Calculated properties

Formula & Space group & Case & Functional & Remark & Result \\
\hline
Si0.5Ge0.5(100)-(2×1) surface, each dimer atom capped by one F & - & etch step F2(g) → 2 F (together on a further Si), with the surface's Ge-Si and Si-F parted (the first reaction of F2 near the Ge-Si back bond of (*Si)GeF3; once the site has reacted with 2 F2), initial Si site coordination: 3 Si at 2.35/2.37/2.37 Å + 1 Ge at 2.38 Å, A_cell = 1.22 nm² & r2SCAN+rVV10 & this method missed its lab check on barriers; another bond may react more easily; no saddle was found; one random arrangement of the alloy & energy barrier from the start of the reaction path 0.00 eV \\
diamond cubic Si & Fd-3m & Mg on Si's site, charge 0, spin 1, about C3v symmetry, nucleus: Si with 3 Si at 2.33 Å and 1 Mg at 2.49 Å, 4.18 Å from the atom with the most spin & HSE06 & rough, as it's sensitive to the k-mesh; the isotropic part lacks core polarization & ²⁹Si Fermi contact term 6.67 MHz; axial spin-dipolar term b of the ²⁹Si A-tensor (A∥ = a_iso + 2b) 0.32 MHz \\
the gas-phase reaction Ru(CO)4(thf) → Ru(CO)3(thf) + CO & - & thf: tetrahydrofuran & a collision-limit estimate on ωB97M(2)//PBE0-D3(BJ) & not checked against measurements & log10(k∞,max/s⁻¹) at 200 °C 6.1; log10(k∞,max/s⁻¹) at 300 °C 8.2; log10(k∞,max/s⁻¹) at 400 °C 9.6 \\
one Mo atom on free-standing single-layer h-BN with a tetravacancy (one N and its three neighbours) where O replaces each of the 6 rim atoms & - & - & RPBE on r2SCAN+rVV10 geometries & not checked against measurements; the top is a crossing of two electronic states; assumes that the spin changes freely & ΔE‡ for passage through the sheet, relative to the landing site 1.30 eV \\
decomposition of surface-bound CF into carbon and F adatoms on Co(0001) & - & - & harmonic transition-state theory on RPBE//rev-vdW-DF2 & - & log10(kf/s⁻¹) at 200 °C -1.0; log10(kf/s⁻¹) at 300 °C 1.4; log10(kf/s⁻¹) at 400 °C 3.2; log10 of the reverse rate coefficient in s⁻¹ per surface site at 300 °C, for unit coverages of the reacting species 1.7 \\
In-Ga-Zn oxide (amorphous, 1:1:4 metal atomic ratio) & - & O atom (bonded to 1 In and 2 Ga; 2.24 Å from the defect) at interstitial H (charge -1; as a hydroxyl; nearest metals Ga at 2.5 Å, Zn at 2.7 Å, In at 2.8 Å, Ga at 3.4 Å and Zn at 3.6 Å) & HSE06 on r2SCAN geometries & such values missed their lab check; a learned potential made the glass; metals trap two of the electrons, and in HSE06 such forms are almost never as stable as charge +1; includes a lasting rearrangement of the glass & ¹⁷O quadrupolar coupling constant C_Q 4.33 MHz \\
aqueous reaction between the F⁻ anion and Si(CH2SiH3)2(OH)-CH2SiH3 (a cluster analogue of SiC or SiCO) that breaks the Si–C linkage & - & extra explicit waters: 3, etchant: 1 M, mechanism: associative & ωB97M-V/C-PCM//B3LYP-D4 & this method missed its lab check & Gibbs energy of activation at 25 °C taken as the largest increase from the reactants or any preceding minimum 138.3 kJ mol⁻¹; per-bond log10 TST rate (rate in s⁻¹) for 1 M etchant at T = 25 °C -11.4 \\
O at an interstitial site in amorphous InGaZnO4 formed by cooling at 270 K/ps & - & at a site where it rests at charge 0 as a peroxide ion, with O bonded to Ga at 1.84 Å, Zn at 2.01 Å, and O bonded to In at 2.13 Å, Fermi level at the conduction band minimum, against ½O2 & DD-PBE0 & a learned potential made the glass; not checked against measurements, and a related check on crystals missed; one site in one model & formation energy at charge 0 1.08 eV; formation energy at charge -2 -1.75 eV \\
Al- and W-codoped o-ZrO2 (Pca2₁), Al at 6.25% and W at 3.12% of the cation sublattice & - & cell and ions relaxed to zero stress, single Zr29Al2WO64 SQS cell & r2SCAN+rVV10 & not checked against measurements; uncertain, as one strain is very soft & K_VRH 182 GPa; VRH shear modulus 89 GPa \\
α-cristobalite SiO2(101) with 4.9 single silanols per nm² & - & reaction O-SiMe3* + Hf(NEtMe)4 → O-Hf(NEtMe)3* + SiMe3(NEtMe) (inhibitor's displacement; following O-H* + SiMe3(NMe2) → O-SiMe3* + HNMe2; the grafted Si is bonded to one O of the surface), 1.63 nm² cell & RPBE//r2SCAN+rVV10 & not checked against measurements; a higher saddle may lie on the way; includes a rearrangement after desorption & overall activation energy, largest rise from any state to a later one, with desorption included 4.39 eV \\
hydroxylated α-Al2O3(0001), with 15.3 bridging OH per nm² & - & reaction O-AlCl2* + H2O → O-AlCl(OH)* + HCl (co-reactant's ligand exchange; following O-H* + AlCl3 → O-AlCl2* + HCl; the grafted Al is bonded to one O and two OH of the surface), 1.37 nm² cell & HSE06-D3(BJ)//r2SCAN+rVV10 & r2SCAN+rVV10 missed its lab check on barriers; a lower path may exist; the products lie above the transition state; the saddle covers only part of the step & activation energy from the adsorbed state 0.33 eV; ETS relative to separated reactants -0.33 eV; overall activation energy, largest rise from any state to a later one, with desorption included 0.99 eV \\
gas-phase reaction Al(CH3CH(CH2)CH3)2Cp → AlH(CH3CH(CH2)CH3)Cp + CH3C(CH2)CH3 & - & - & r2SCAN-D4//PBE0-D3(BJ) & the same calculation in ωB97M-V missed its lab check on main-group barriers & ΔH‡(298 K), single step 115.4 kJ mol⁻¹ \\